First-principles data

Zn on the Al site neighboring Zr on the Al site in AlN (charge +1, spin 1/2, about Cs symmetry, nucleus: Zn with 4 N at 1.96 to 2.18 Å, part of the defect, 2.18 Å from the atom with the most spin) was studied in PBEsol on HSE06 geometries, where its ⁶⁷Zn quadrupolar coupling constant CQ equals 41.2 MHz and its Voronoi spin population of the atom equals 0.060 electrons.

Within HSE06, Cu on Zn's site next to Na on Zn's site in wurtzite ZnO in P63mc (charge -1, spin 1/2, about Cs symmetry, nucleus: Zn with 4 O at 1.95 to 1.98 Å, 3.25 Å from the atom with the most spin, mean of 2 alike) is found to have a ⁶⁷Zn quadrupolar coupling constant CQ of 2.51 MHz, a quadrupole asymmetry parameter of 0.84 and a Voronoi spin population of the atom of -0.001 electrons.

A Zn substitutional neighboring Li at an interstitial site in Si (charge 0, spin 1/2, about C1 symmetry, nucleus: Zn with 4 Si at 2.31 to 2.50 Å and 1 Li at 2.38 Å, part of the defect, 2.5 Å from the atom with the most spin) was studied in PBEsol on HSE06 geometries (remark: probably depends on the cell's size), where its ⁶⁷Zn quadrupolar coupling constant CQ equals 22.6 MHz and its Voronoi spin population of the atom equals 0.058 electrons.

C on O's site next to Zn on Al's site in α-Al2O3 in R-3c (charge 0, spin 1/2, about C1 symmetry, nucleus: Zn with 4 O at 1.93 to 2.11 Å, part of the defect, 2.46 Å from the atom with the most spin) was studied in PBEsol on HSE06 geometries (remark: this charge is never the stable one), where its ⁶⁷Zn quadrupolar coupling constant CQ equals 19.3 MHz and its Voronoi spin population of the atom equals 0.041 electrons.

Re on the Ga site in InGaZnO4 in P2/m (Ga and Zn ordered in rows, charge +2, spin 1, about Cs symmetry, nucleus: Zn with 4 O at 1.93 to 2.07 Å, 3.29 Å from the atom with the most spin, mean of 2 alike) was studied in HSE06, where its ⁶⁷Zn quadrupolar coupling constant CQ equals 14.6 MHz, its quadrupole asymmetry parameter equals 0.58, its Voronoi spin population of the atom equals 0.005 electrons, its s-orbital spin population in the atom's PAW sphere equals 0.003 electrons and its PAW-sphere p spin population of the atom equals 0.002 electrons.